Simulation summary

half-Heusler IrNbGe (F-43m, #216), neutral Ge_Nb, periodic cell with 24 atoms
functional: r2SCAN
mean outward shift of the defect site's first shell of neighbours: -0.008 Å
largest shift of a host atom: 0.008 Å

Zn6S2Se3Te (P-4m2, #115), neutral Te_Se (site 1 of 2), periodic cell with 24 atoms
functional: HSE06
mean outward shift of the defect site's first shell of neighbours: 0.125 Å
largest shift of a host atom: 0.144 Å

ordered Hf1.5Zr0.5Pd (P4mm, #99), neutral Zr_Hf (next to 5 Hf, 4 Pd and 4 Zr), periodic cell with 24 atoms
functional: r2SCAN
mean outward shift of the defect site's first shell of neighbours: 0.013 Å
largest shift of a host atom: 0.028 Å

Al3AgLa3Ge2 (P31m, #157), neutral Vac_Ge, periodic cell with 27 atoms
functional: r2SCAN
remark: doubtful: the result may have an error that comes from the set-up or the analysis
mean outward shift of the defect site's first shell of neighbours: -0.023 Å

CsH (P-6m2, #187), neutral Vac_H, periodic cell with 36 atoms
functional: r2SCAN
mean outward shift of the defect site's first shell of neighbours: 0.104 Å
largest shift of a host atom: 0.106 Å

AlPd4Mg3 (I4/mmm, #139), neutral Vac_Al, periodic cell with 32 atoms
functional: r2SCAN
mean outward shift of the defect site's first shell of neighbours: 0.005 Å
largest shift of a host atom: 0.049 Å

Cu2GeTe3 (P1, #1), neutral Te_Ge (site 3 of 4), periodic cell with 24 atoms
functional: r2SCAN
mean outward shift of the defect site's first shell of neighbours: 0.224 Å
largest shift of a host atom: 0.622 Å

GaIn5P5As (Pmm2, #25), neutral Vac_P (site 1 of 5), periodic cell with 24 atoms
functional: r2SCAN
mean outward shift of the defect site's first shell of neighbours: -0.144 Å
largest shift of a host atom: 0.810 Å

PdZrAs (P6_3/mmc, #194), neutral Vac_Zr (site 1 of 2), periodic cell with 36 atoms
functional: r2SCAN
mean outward shift of the defect site's first shell of neighbours: -0.025 Å
largest shift of a host atom: 0.167 Å

W2Ta2Se5Te3 (P1, #1), neutral Vac_Se (site 4 of 5), periodic cell with 24 atoms
functional: r2SCAN+rVV10
mean outward shift of the defect site's first shell of neighbours: -0.134 Å
largest shift of a host atom: 0.174 Å

In2CdGeN4 (I-42m, #121), neutral Vac_Ge, periodic cell with 32 atoms
functional: r2SCAN
mean outward shift of the defect site's first shell of neighbours: 0.334 Å
largest shift of a host atom: 0.334 Å

ZrScSi (P4/nmm, #129), neutral Vac_Sc, periodic cell with 24 atoms
functional: r2SCAN
mean outward shift of the defect site's first shell of neighbours: 0.097 Å
largest shift of a host atom: 0.099 Å

InScYN3 (P2/m, #10), neutral In_Y, periodic cell with 24 atoms
functional: r2SCAN
mean outward shift of the defect site's first shell of neighbours: -0.013 Å
largest shift of a host atom: 0.040 Å

MoAs2 (Cmc2_1, #36), neutral Vac_Mo, periodic cell with 36 atoms
functional: r2SCAN
mean outward shift of the defect site's first shell of neighbours: -0.040 Å
largest shift of a host atom: 0.210 Å

Pb2MgSe3 (P-3m1, #164), neutral Pb_Se (site 4 of 4), periodic cell with 48 atoms
functional: r2SCAN
mean outward shift of the defect site's first shell of neighbours: 0.145 Å
largest shift of a host atom: 0.160 Å

Cr6MgP4 (P-6m2, #187), neutral Cr_P (9-fold site), periodic cell with 33 atoms
functional: PBEsol
mean outward shift of the defect site's first shell of neighbours: 0.008 Å
largest shift of a host atom: 0.019 Å

In2Ga4P3As3 (P1), neutral As-on-In antisite (next to 2 As and 2 P), 24-atom cell
functional: r2SCAN
mean outward shift of the defect site's first shell of neighbours: -0.011 Å
largest shift of a host atom: 0.225 Å

Co4ScMgB4 (P4/mmm, #123), neutral Vac_B (site 1 of 2), periodic cell with 40 atoms
functional: r2SCAN
mean outward shift of the defect site's first shell of neighbours: 0.066 Å
largest shift of a host atom: 0.205 Å

CuY2Ca (P4/mmm, #123), neutral Vac_Cu, periodic cell with 32 atoms
functional: r2SCAN
mean outward shift of the defect site's first shell of neighbours: -0.003 Å
largest shift of a host atom: 0.026 Å

VAu3 (I4/mmm), neutral V vacancy, 32-atom cell
functional: r2SCAN
mean outward shift of the defect site's first shell of neighbours: -0.019 Å
largest shift of a host atom: 0.038 Å

Rh2MgSi (P4/mmm, #123), neutral Rh_Si, periodic cell with 32 atoms
functional: r2SCAN
mean outward shift of the defect site's first shell of neighbours: 0.091 Å
largest shift of a host atom: 0.096 Å

Co2Rh7 (P-31m, #162), neutral Vac_Rh (next to 2 Co and 10 Rh), periodic cell with 27 atoms
functional: r2SCAN
remark: not the ground state
mean outward shift of the defect site's first shell of neighbours: -0.021 Å
largest shift of a host atom: 0.045 Å

Ag3BiTe4 (C2/m), neutral Ag-on-Te antisite (next to 5 Ag and 1 Bi), 24-atom cell
functional: r2SCAN
mean outward shift of the defect site's first shell of neighbours: -0.072 Å
largest shift of a host atom: 0.260 Å

La2Pt3InSi4 (P-4m2), neutral Pt-on-Si antisite (site 2 of 3), 30-atom cell
functional: r2SCAN
mean outward shift of the defect site's first shell of neighbours: 0.181 Å
largest shift of a host atom: 0.184 Å